We ran PBEsol on intermetallic PdAg (space group P4/nmm, No. 129) and found that its bulk resistivity at room temperature is 3.9 micro-ohm cm.
We ran PBEsol on intermetallic YbHg$_3$ (space group P6$_3$/mmc, No. 194) and found that its bulk resistivity at room temperature is 17.3 micro-ohm cm.
We ran r2SCAN on Li5BCH2 (space group P-6m2) and found that its bulk resistivity at room temperature is 19.1 micro-ohm cm.
When the palladium indium germanide Pd$_5$InGe (space group P4/mmm, No. 123) is calculated with r2SCAN, the bulk resistivity at room temperature is 7.3 micro-ohm cm.